First-principles data

| compound | symmetry | theory | theoretical absorption onset relative to the band gap [eV] | direct absorption onset at α = 10 μm⁻¹ [eV] | coefficient of direct absorption for 589 nm light [per μm] | ideal PCE at 0.5 μm absorber thickness (direct transitions only) [%] |
|---|---|---|---|---|---|---|
| rhombohedral Cd4MnS5 | R3m | r²SCAN+rVV10 shifted to the HSE06 gap | 0.12 | 3.66 | 0.00 | 13.7 |